| Crystal | Symmetry | System | Functional | Remark | Result |
|---|---|---|---|---|---|
| vacant O site near the boundary between non-crystalline HfO2 and non-crystalline SiO2 | - | site in the amorphous HfO2 film, 0.3 Å off interface 1, bonds to 1 hafnium and 1 silicon | r2SCAN | one site in one model; a metastable level in HSE06; a lower structure may be missing; the same calculation in HSE06 missed its lab check | (+2/+1) charge transition level above the a-HfO2 VBM 3.11 eV |
| Pd2Si | P-62m | Pd vacancy | PBEsol + transition-state theory with r²SCAN vibrations | the same calculation in r2SCAN missed its lab check on diffusion in compounds; the vibrations may not be converged with the k-points; the crystal distorts easily, so it may depend on the cell; may be far off, as the crystal is nearly unstable | log₁₀ of the defect's own diffusivity parallel to c (cm²/s, not multiplied by defect concentration) at 300 °C -10.6 |
| the gas-phase protolysis WCl5 + N2H4 → W(NH2NH)Cl4 + HCl | - | - | transition-state theory with Eckart tunneling on PBE0-D3(BJ)//ωB97X-D3(BJ) | the same calculation in ωB97M-V missed its lab check on rates; a lower saddle may exist; a far lower saddle may exist; overstated, as the saddle lies below the reactants; strong spin-orbit coupling is left out | log10(k_∞/cm³ molecule⁻¹ s⁻¹) at 100 °C -10.4; log10(k_∞/cm³ molecule⁻¹ s⁻¹) at 200 °C -11.4; log10(k_∞/cm³ molecule⁻¹ s⁻¹) at 300 °C -12.1; log10(k_∞/cm³ molecule⁻¹ s⁻¹) at 400 °C -12.5 |
| H-covered Si(001)-(2×1) with rebonded SB step edges, apart from the reacting sites | - | reaction SiCl2(g) → SiCl2* (addition to dangling bonds; the Si atom bridges the two sites) at the two atoms of the upper terrace's last dimer (bare Si and bare Si), slab model with a 4.73 nm² lateral cell | RPBE//r²SCAN+rVV10 | not checked against measurements | ΔE_rxn from the separated reactants to the product -2.03 eV |
| bare Pt(111) | - | ordered monolayer of the thiol C12H26S (R-SH → RS* + ½ H2, R = dodecyl) | r²SCAN+rVV10 on rev-vdW-DF2 geometries | this kind of calculation missed its lab check | grafting density σ with minimum energy per molecule (σ = 3.75, 4.28 or 5) 3.75 molecules/nm² |
| a-InGaZnO4 model prepared by cooling at 3 K/ps | - | Ga atom (bonded to 4 O; to 5 O without the defect; 2.75 Å from the defect) at an O vacancy holding one H (charge -1; as H on metal; the missing O was bonded to 1 In, 1 Ga and 2 Zn; nearest metals Ga at 1.2 Å, Ga at 1.7 Å, Ga at 2.8 Å, Zn at 3.0 Å and In at 3.3 Å) | r2SCAN | such values missed their lab check; a learned potential made the glass; it may ionize in a larger cell; metals trap two of the electrons, and in HSE06 such forms are almost never as stable as charge +1 | C_Q(⁷¹Ga) 14.2 MHz; quadrupole asymmetry parameter η 0.33 |
| (121) twin boundary in the C54 phase of TiSi2 | - | axes labelled so that a < b < c | r2SCAN | not checked against measurements | γ_GB 1.201 J m-2; interface excess volume per area 0.22 angstrom |
| pristine W(110) | - | reaction Ta(NtBu)(NMe2)3 → Ta(NtBu)(NMe2)2* + NMe2* (Ta(NtBu)(NMe2)3 = (tert-butylimido)tris(dimethylamido)tantalum), 1.13 nm² surface unit cell, gas-phase pressure of 10 Pa | transition-state theory on rev-vdW-DF2//r²SCAN+rVV10 | this method missed its lab check on sticking probabilities | decadic logarithm of the rate coefficient in s⁻¹ for reaction out of the adsorbed state at 250 °C 10.8 |
| Au on Mo's site in free-standing monolayer 2H-MoSe2 | - | - | HSE06 | the defect holds the carrier little better than the perfect sheet does; such values missed their lab check | charge-state transition level (2-/-) referenced to the VBM 2.16 eV; charge-state transition level (2-/-) under the CBM -0.18 eV; (-1/-2) transition level referenced to vacuum -3.56 eV |
| wurtzite AlN co-doped with Zn (8.33% of cation sites) and Ta (4.17% of cation sites) | - | stress-free, Al42Zn4Ta2N48 SQS supercell, one configuration | PBEsol | - | static dielectric tensor component ε_11 = ε_22 at constant strain (3 ∥ c) 8.90; ε_zz (static, z ∥ c) at constant strain 10.67 |
| C | Fd-3m | substitutional S solute on the C site at a coherent (111) twin boundary, net charge 0 e | HSE06 on r²SCAN geometries | not checked against measurements | ΔE_seg (site adjacent to the fault plane, nearest position, negative = segregation favored) -0.348 eV |
| parallel bilayer of GaSe-type AlTe on InSe in AbbA BccB stacking | - | sites labeled bottom to top, uppercase for anions and lowercase for cations, strained to the same lattice parameter | HSE06-D3(BJ) on r²SCAN+rVV10 geometries | not checked against measurements | electrostatic potential difference (vacuum above minus vacuum below) 78.8 mV |
| model SiOCH: methylated a-SiO2, 2.8 Si-CH3 nm⁻², 1.4 OH nm⁻² | - | reaction [C4H12NSi]* + Ru(tmm)(CO)3 → [C4H12NSi]Ru(tmm)(CO)2* + CO (Ru(tmm)(CO)3 = tricarbonyl(trimethylenemethane)ruthenium) at a full inhibitor layer of bis(dimethylamino)dimethylsilane (bound by SiMe2(NMe2)2 + H* → SiC4H12N* + C2H7N; 0.7 per nm²), 1.45 nm² surface unit cell, gas-phase pressure of 10 Pa | transition-state theory on ωB97M-V//r²SCAN+rVV10 | not checked against measurements; an unconfirmed saddle; one patch of a glass that a learned potential made; the slab may have a lower form; with estimated vibrations | log10 of the net rate per site in s⁻¹ at 150 °C, for this reaction in the absence of competing ones -15.9; log10 of the net rate per site in s⁻¹ at 250 °C, for this reaction in the absence of competing ones -13.0; log10 of the net rate per site in s⁻¹ at 350 °C, for this reaction in the absence of competing ones -11.0 |
| gaseous OsMe2 | - | name: dimethylosmium | ωB97M-V without VV10//ωB97X-D3(BJ) | - | electric dipole moment 0.11 D |
| N4 Si3 | P6_3/m | cleavage along the (11-20) plane, β-Si3N4 structure, cleaved with one atomic layer's atoms divided between the two surfaces, both N-terminated | r2SCAN | not checked against measurements; this cut was chosen for its relaxed work, and a flat one may break fewer bonds | rigid W_sep (both faces together, unrelaxed) 7.78 J m-2; critical cleavage stress σ_c for rigid separation 60.0 GPa; separation δ at maximum traction 0.45 angstrom; unrelaxed work of separation per bond broken 4.65 eV |
| gas-phase reaction Ge(iPr-amd)2 → Ge(iPr-amd) + iPr-amd | - | iPr-amd: N,N'-diisopropylacetamidinato | r²SCAN-D4//PBE0-D3(BJ) | not checked against measurements | bond dissociation enthalpy at 298 K 269.5 kJ/mol |
| pristine Ru(0001) | - | reaction HfCl4 → HfCl3* + Cl* at a full inhibitor layer of 1,3-dimethylimidazol-2-ylidene (bound by IMe → C5H7N2* + ½ H2; 3.8 per nm²), 1.57 nm² of surface per supercell | r²SCAN+rVV10 | not checked against measurements | reaction energy from the separated reactants to the adsorbed products 0.59 eV |
| Si-doped antipolar orthorhombic Pbca Hf0.5Zr0.5O2 with 6.25% of the cation sites occupied by Si | - | in-plane lattice fixed to the polar phase's (001) plane at -3% biaxial strain, most stable orientation of this phase, one Hf15Zr15Si2O64 special quasirandom structure | PBEsol | not checked against measurements | energy relative to the polar orthorhombic Pca2_1 film -21.8 meV per formula unit |
| HF2⁻-mediated Ge–Si bond scission in the SiGe model cluster Ge(GeH3)2(OH)-SiH3 in water | - | 1 M etchant, +3 explicit H2O, direct reaction, no adduct formed | ωB97M-V/C-PCM//B3LYP-D4 | this method missed its lab check; the change with temperature is unreliable; ωB97M-V's barriers for Ge and SiGe are far above those from measured etch rates | log10 of the Eyring rate constant per bond (s⁻¹) at 80 °C and 1 M etchant -10.4 |
| free-standing α-Al2O3(01-12) slab (corundum, R-3c) with 8 cation layers | - | Miller indices referred to a 4.8 × 4.8 × 13.0 Å cell, 1 HCl adsorbed per 24 Å² surface cell on each side | one-shot HSE06 on r²SCAN+rVV10 orbitals and geometries | not checked against measurements | surface energy per unit area (mean of both faces, relative to the crystal and free HCl at 0 K) 0.67 J m-2; 0 K formation energy E_f relative to bulk corundum (R-3c) and HCl(g) 127.2 meV per cation; ΔE_ads per HCl vs. the bare slab (exothermic if negative) -1.716 eV |
| amorphous In-Ga-Zn-O (In:Ga:Zn = 5:1:6) | - | O atom (neighbours In at 2.13 Å (which has 6 O), In at 2.17 Å (5 O), In at 2.18 Å (5 O), In at 2.23 Å (6 O)), quenched sample no. 1, free of defects, convolved with a 1 eV broadening function, energies calibrated on the observed peak of ZnO | LAK with a full core hole on r²SCAN geometries | such values missed their lab check; a learned potential made the glass | O K-edge absorption onset at a cross section of 0.25 Mb 531.79 eV; centre of gravity of the oxygen K-edge X-ray absorption spectrum over 528–548 eV 538.18 eV; oxygen K-edge absorption peak energy (1st of 2 peaks) 533.5 eV; O K-edge NEXAFS peak energy (2nd peak out of 2) 538.6 eV |
| In3 Ir1 | Pnma | r²SCAN geometry, c < a < b setting | r²SCAN + Boltzmann transport with a constant mean free path | this method missed its lab check; the bands' parts of the mean Hall coefficient nearly cancel, so unequal scattering could change even its sign | normal Hall coefficient at 295 K (low field along a, negative for n-type conduction) 0.459 ×10⁻¹⁰ m³/C; normal Hall coefficient at 295 K (low field along b, negative for n-type conduction) 2.17 ×10⁻¹⁰ m³/C; R_H (ordinary, B → 0, B ∥ c, T = 295 K, negative if electron-like) 3.81 ×10⁻¹⁰ m³/C; orientationally averaged weak-field ordinary Hall coefficient at 295 K 2.14 ×10⁻¹⁰ m³/C |
| amorphous In-Ga-Zn-O (In:Ga:Zn = 4:2:3) | - | O atom (neighbours Zn at 1.80 Å (which has 3 O), In at 2.07 Å (6 O), In at 2.14 Å (6 O)), sample 1, generated by quenching, no defect introduced | r2SCAN | not checked against measurements; a learned potential made the glass | ΔE_B(O 1s, initial state) with respect to the pristine-film O average 0.10 eV |
| a shorted capacitor of tetragonal (P4mm) PbTiO3 (001) between SrO-ended SrRuO3(001) electrodes | - | 17 cation planes thick, ending in TiO2, cubic perovskite SrRuO3 strained to fit the film, abrupt single-domain model, with Sn in place of all the outermost cations at its top interface, polarized toward the top interface, planes counted from the interface that the polarization points away from | r²SCAN+rVV10 | not checked against measurements | average cation Bader charge in cation layer 1 2.31 e; average cation Bader charge in cation layer 2 1.44 e; average cation Bader charge in cation layer 3 2.32 e; average cation Bader charge in cation layer 4 1.44 e; average cation Bader charge in cation layer 5 2.32 e; average cation Bader charge in cation layer 6 1.44 e |
| aqueous cleavage of the Sn-O bond of Sn(OH)3-OZn(OH)(H2O)2 (a cluster model of an oxide of In, Ga, Zn or Sn, such as IGZO or ITO) by HF | - | 3 additional explicit waters, etchant concentration 1 mol/L, via initial coordination of the entering group to the metal | PBE0-D3(BJ)/SMD//B3LYP-D4 | this method missed its lab check; includes the metal's uptake of water; the metal may hold too few waters; forms with a further bridge, which can be much lower, were left out | ΔG_PC relative to isolated reactants (T = 25 °C) -91.6 kJ/mol |
| gaseous PCl | - | name: phosphorus monochloride | ωB97M-V//ωB97X-D3(BJ) | - | P-centred 3p character of the orbital holding the additional electron in the structurally relaxed anion 91 %; Cl-centred 3p character of the orbital holding the additional electron in the structurally relaxed anion 7 %; excess-electron orbital RMS radius (optimised anion) 1.7 angstrom |
| O4 Si1 Zr1 | I4_1/amd | phosphorus-for-silicon substitution | r²SCAN with HSE06 band edges + a polaron self-interaction correction | a charge may not be stable; the host's gap may be too narrow; this method missed its lab check | charge-state transition level (0/+) referenced to the VBM 5.47 eV; charge-state transition level (0/+) under the CBM 0.98 eV |
| adsorbed CHC on silicon-terminated MoSi2(10-11) (hexagonal polymorph) | - | - | r²SCAN+rVV10//rev-vdW-DF2 | the same calculation in rev-vdW-DF2 missed its lab check | formation energy referenced to gas-phase CH4 and H2 2.52 eV |
| product complex of the gas-phase protolysis MoCp(CO)2(NO) + HI → MoI(CO)2(NO) + CpH | - | multiplicity = 1 | ωB97X-D3(BJ) | - | interatomic distance R(Mo-C) for the bond cleaved during the reaction 2.26 angstrom; Mayer bond index of the Mo-C bond that the reaction cleaves 1.61; interatomic distance R(H-I) for the bond cleaved during the reaction 2.69 angstrom; Mayer bond index of the H-I bond that the reaction cleaves 0.02; Mo–I distance (bond formed in the reaction) 2.80 angstrom; MBO of the Mo–I bond that forms in the reaction 0.87 |
| adlayer of CN on the Al-terminated (100) surface of RuAl | - | slab area 1.07 × 10⁻¹⁴ cm² per cell | RPBE//rev-vdW-DF2 | not checked against measurements; the surface itself rearranges | average formation energy ΔE_form per adsorbed species at 9.3 adsorbates/nm², with gaseous CH4, NH3 and H2 as references 2.90 eV |
| ordered Ge0.25Si0.75 | P-4m2 | tantalum-for-germanium substitution, ordered alloy | HSE06 | spin-orbit coupling matters here, and is left out; less sure for a partly filled d or f shell; this method missed its lab check | charge-state transition level (0/+) referenced to the VBM 0.22 eV; charge-state transition level (0/+) under the CBM 0.71 eV; charge-state transition level (-/0) referenced to the VBM 0.66 eV; charge-state transition level (-/0) under the CBM 0.27 eV |
| aqueous cleavage of the Si-O bond of Si(OH)2-O in the ring Si(OH)2O(Si(OH)2O)2 (a cluster model of strained SiO2) by HF with H3O⁺ | - | 3 additional explicit water molecules, 1 M preassociated etchant, associative pathway | ωB97M-V/SMD//B3LYP-D4 | this method missed its lab check | free energy of the pre-reaction complex with respect to the isolated reactants at 25 °C 15.4 kJ/mol; Gibbs free energy difference ΔG at 25 °C of transition state 1 (Si-F formation accompanied by H transfer) with respect to the sum of the isolated reactants 49.1 kJ/mol; ΔG(INT1, adduct) at 25 °C relative to separated reactants 34.6 kJ/mol; free energy of intermediate 2 (an adduct) with respect to the isolated reactants at 25 °C 34.0 kJ/mol; G_rel of the 3rd TS (Si-O bond-breaking step, T = 25 °C, zero at isolated reactants) 34.9 kJ/mol; ΔG_PC relative to isolated reactants (T = 25 °C) -1.7 kJ/mol |